Simulation summary

α-cristobalite SiO2(101) surface with 4.9 single silanol groups per nm², band of the O-H stretch of OH bonded to Hf (the highest in wavenumber of 3 such; one mode per cell) at the reacting site after the step O-Hf(NEtMe)(OH)2* + H2O → O-Hf(OH)3* + HNEtMe (earlier: Hf(NEtMe)4 binds at O-H and loses NEtMe as HNEtMe, then H2O replaces the grafted group's NEtMe with OH, releasing HNEtMe (twice)), 1.6 nm² cell / rev-vdW-DF2 (remark: not checked against measurements; the product may have lower forms) / infrared intensity (per cell, field normal to the surface) 100 km/mol
otherwise H-terminated Si(111), band of the rock of SiH2 bonded to Cl and Si (mixed with the motion of the slab's own bonds; one mode per cell) at the reacting site after the step SiH2Cl2(g) → SiH2Cl* + Cl* (at two neighbouring top atoms (bare Si and bare Si)), 1.2 nm² cell / DFT-PBEsol (remark: not checked against measurements; the product may have lower forms; rough, from few k-points) / infrared intensity (per cell, summed over both in-plane directions) 0.9 km/mol